YAlPAs (R3m, #160), fixed InAlPAs cell by GGA-PBEsol => mean nearest-neighbour distance 2.400 Å, ⟨d_NN⟩ (Y site, 4-fold coordination) 2.599 Å
Cd2ZnS2Se (I-4m2, #119), +1% (001) biaxial strain, out-of-plane dimension fixed by GGA-PBEsol => mean nearest-neighbour distance 2.473 Å, shortest Zn–neighbor distance in the first coordination shell 2.379 Å, maximum first-shell bond length around zinc 2.379 Å
diamond (C), +1.5% (111) biaxial strain, out-of-plane dimension fixed by GGA-PBE => mean nearest-neighbour distance 1.548 Å, shortest C–neighbor distance in the first coordination shell 1.548 Å, maximum first-shell bond length around carbon 1.568 Å
RuPtGeSi (P21, #4), -2.25% (010) biaxial strain, out-of-plane dimension fixed by GGA-PBE => mean nearest-neighbour distance 2.496 Å, shortest Pt–neighbor distance in the first coordination shell 2.483 Å, maximum first-shell bond length around platinum 3.014 Å
TaMoS3Se (P3m1, #156), +2% (0001) biaxial strain, out-of-plane dimension fixed by PBE+D3(BJ) => mean nearest-neighbour distance 2.471 Å, shortest Mo–neighbor distance in the first coordination shell 2.442 Å, maximum first-shell bond length around molybdenum 2.442 Å
ordered Ge1.5Si1.5N4 (Pm, #6), +1.6% (010) biaxial strain, out-of-plane dimension fixed by GGA-PBEsol => mean nearest-neighbour distance 1.788 Å, shortest Ge–neighbor distance in the first coordination shell 1.813 Å, maximum first-shell bond length around germanium 1.877 Å
WZrTi2Si8 (Amm2, #38), fixed HfZrTi2Si8 cell by r²SCAN => mean nearest-neighbour distance 2.539 Å, ⟨d_NN⟩ (W site, 10-fold coordination) 2.758 Å
LaNbSi2 (Pmn21, #31), fixed ScNbSi2 cell by GGA-PBE => mean nearest-neighbour distance 2.514 Å, ⟨d_NN⟩ (La site, 7-fold coordination) 2.894 Å
NiCu5 (C2/m, #12), -2.25% (001) biaxial strain, out-of-plane dimension fixed by GGA-PBEsol => mean nearest-neighbour distance 2.445 Å, shortest Ni–neighbor distance in the first coordination shell 2.450 Å, maximum first-shell bond length around nickel 2.496 Å
fluorite-type PtAl2 (Fm-3m, #225), +2% (001) biaxial strain, out-of-plane dimension fixed by GGA-PBE => mean nearest-neighbour distance 2.609 Å, shortest Al–neighbor distance in the first coordination shell 2.609 Å, maximum first-shell bond length around aluminum 2.609 Å
ordered Sn0.25Si0.25Ge0.5 (P63mc, #186), +1.6% (0001) biaxial strain, out-of-plane dimension fixed by GGA-PBEsol => mean nearest-neighbour distance 2.501 Å, shortest Ge–neighbor distance in the first coordination shell 2.441 Å, maximum first-shell bond length around germanium 2.651 Å
Ag3Li3Sn2 (Pmm2, #25), fixed Ag3Zn3Sn2 cell by GGA-PBE => mean nearest-neighbour distance 2.838 Å, ⟨d_NN⟩ (Li site, 10-fold coordination) 2.970 Å